GaAlAsSb (Pmm2), constrained to the GaAlPSb lattice | MACE-MPA-0 (machine-learned potential) | polycrystalline shear modulus in the Voigt-Reuss-Hill approximation 28.55 GPa | isotropic Young's modulus in the Voigt–Reuss–Hill (VRH) scheme 76.41 GPa
ScTi₆V (P6̄m2) | PET-OMAD-S (machine-learned potential) (remark: without LO-TO splitting) | highest optical phonon frequency at Γ 286 cm⁻¹
β-GaS (P6₃/mmc), +4.5% biaxial (0001) strain at constant perpendicular cell length | HSE06@PBE | calculated band gap 1.58 eV; vs experiment: unstrained GaS (P63/mmc): band gap 2.5 eV
Cd₃Sn₅S₈ (Fmm2) | rev-vdW-DF2 | formation energy -0.39 eV per atom
Ba2NF (P-3m1), +4.5% biaxial strain in the (0001) plane, other dimensions held | HSE06@PBE | calculated direct gap E_g,dir 2.604 eV
LaCu₂ (P6/mmm) | rSCAN | calculated band gap 0.00 eV
tetragonal HfO₂, (110) in-plane biaxial strain of -2% | revPBE | strain energy per atom 11.65 meV/atom | avg. in-plane stress (+ = tension) -8.248 GPa
perovskite RbMnF₃ | PBEsol | formation energy -2.55 eV per atom
La₆ZnSnC₂ (P4/mmm) | PBE (remark: doubtful: it includes the strain energy of another functional's geometry) | formation energy -0.30 eV per atom
rocksalt RbBr | PBE | lattice parameter along the a axis 7.022 Å | ρ 3.173 g/cm^3 | nearest-neighbor distance averaged over all atoms 3.511 Å; vs experiment: a = 6.86 Å, density 3.35 g/cm³ (single crystal, 300 K)
Nb2AsP (Pc), +1.5% uniaxial strain along [010] | PBE | longest P bond length in the first coordination shell 2.640 Å | mean ε_trans -0.343 %
Sn₂SSe (Cm) | revPBE+SOC (remark: doubtful: it includes the strain energy of another functional's geometry) | energy difference ΔE with respect to the Pmn21 ordered configuration -0.282 meV/atom
B2 CoGa (Pm3̄m) | PET-MAD-S 1.6 (machine-learned potential) (remark: without LO-TO splitting) | highest optical phonon frequency at Γ 244 cm⁻¹
CoZnO2 (R-3m), started as C2/m | rigid-ion Morse (force field) | E − E(P3m1) -66.45 meV/atom
TaW2 (Fmmm), +2.4% biaxial strain in the (001) plane, other dimensions held | EAM (force field) | lowest zone-center optical phonon frequency (negative if imaginary) 86.22 cm⁻¹
ZrGeO4 (P-4m2), at 12 GPa | PBE | conduction-band effective mass 0.28 m₀
Mo₂SSe₂Te (Cm), [001] axis strained uniaxially by +1.2% | r²SCAN+D3(BJ) | lattice parameter along the a axis 26.90 Å | b-axis length 3.313 Å | unit-cell parameter c 5.818 Å | ρ 6.686 g/cm^3 | nearest-neighbor distance averaged over all atoms 2.522 Å | min. Te–1NN distance 2.693 Å
Cd4SSeTe2 (Pmm2) | PET-MAD-S 1.6 (machine-learned potential) | V/N 24.8 Å³ per atom
Ge₃Si₃N₈ (P6̄) | PBE | lattice parameter along the a axis 7.886 Å | unit-cell parameter c 3.015 Å | ρ 4.236 g/cm^3 | nearest-neighbor distance averaged over all atoms 1.775 Å | min. N–1NN distance 1.742 Å | longest N bond length in the first coordination shell 1.869 Å
Ag₂NiVF₇ (Imma) | PBE+U | V/N 14.0 Å³ per atom
stishovite (SiO₂) (P4₂/mnm) | MACE-MPA-0 (machine-learned potential) | E − E(Cc) 205.5 meV/atom
CsRbSn2Br6 (P4/mmm) | PBE | lattice parameter along the a axis 5.896 Å | unit-cell parameter c 11.79 Å | ρ 3.788 g/cm^3 | nearest-neighbor distance averaged over all atoms 3.184 Å
Co₅Pd₃ (Pm), (100) in-plane biaxial strain of -1% | PBEsol | net magnetic moment μ 1.20 μ_B/atom
K₂CoC₂O₆ (Fdd2) | r2SCAN | net magnetic moment μ 0.27 μ_B/atom